## β-Si3N4(0001) surface with 6.0 NH2/nm² and 6.0 NH/nm², reaction N-H* + N-Ti(OiPr)3* → (N)2Ti(OiPr)2* + iPrOH (later ligand exchange; following N-H* + Ti(OiPr)4 → N-Ti(OiPr)3* + iPrOH; the grafted Ti is bonded to one NH of the surface), 1.50 nm² surface cell
r²SCAN+rVV10 results
remark: may be largely strain
length of the new Ti-N bond in the product: 2.01 Å